{"compound": "PbMgSSe", "space_group": "C2/m", "method": "N12-SX", "calculated band gap [eV]": 1.52}
{"compound": "TiSe2I2", "space_group": "C2/m", "method": "DSH", "calculated band gap [eV]": 2.11}